First-principles data

Na₃Sm₂(BO₃)₃ [No. 5]
functional: r²SCAN
remark: 4f levels left out
computed bandgap: 4.55 eV

Rh₃InPbS₂ [No. 166]
functional: linear response in PBEsol
electron-phonon mass enhancement parameter λ: 0.25

LiAl₇Si₂N₁₀ [No. 29]
functional: r²SCAN
conduction-band density of states effective mass: 0.52 m_e
effective electron mass m_n* in the direction of lowest mass: 0.34 m_e
heaviest principal electron mass: 10.24 m_e
interband spacing to the next-higher band at the electron band edge: 0.40 eV
density of states effective mass of holes m_dh: 3.37 m_e
hole effective mass in the lightest direction: 1.07 m_e

LaNi4Al [Cmmm], element: Ni
functional: r²SCAN
average Ni 2p3/2 screening shift: -0.18 eV